DFT results

InLiF<sub>4</sub> (space group Pbcn, no. 60) by r²SCAN => calculated least direct gap 5.17 eV
Al<sub>2</sub>SbAs (space group I-42d, no. 122) by HSE06 => calculated least direct gap 1.82 eV
tetragonal Pb<sub>2</sub>CsCl<sub>5</sub> by HSE06 => calculated least direct gap 4.94 eV
hexagonal YAlO3 (space group P63/mmc) by HSE06 => calculated least direct gap 5.70 eV
PaCsO<sub>3</sub> (space group Pm-3m, no. 221) by HSE06 => calculated least direct gap 4.92 eV
PbThF8 (space group P-1) by HSE06 => calculated least direct gap 4.94 eV
Zn<sub>2</sub>SbI (space group I-42d, no. 122) by HSE06 => calculated least direct gap 2.11 eV
BiSbS<sub>3</sub> (space group Pnma, no. 62) by HSE06 => calculated least direct gap 1.79 eV
LuSc3N4 (space group R-3m) by HSE06 => calculated least direct gap 1.85 eV
Nb<sub>2</sub>Ba<sub>6</sub>O<sub>11</sub> (space group Cm, no. 8) by HSE06 => calculated least direct gap 4.61 eV
PdK<sub>2</sub>H<sub>4</sub> (space group I4/mmm, no. 139) by HSE06 => calculated least direct gap 3.93 eV
TiLi<sub>2</sub>O<sub>3</sub> (space group C2/m, no. 12) by HSE06 => calculated least direct gap 4.76 eV